Calculated properties

r2SCAN meta-GGA gives SrCrF6 (Fm-3m) (remark: without LO-TO splitting) a highest optical phonon frequency at Γ of 682 cm-1.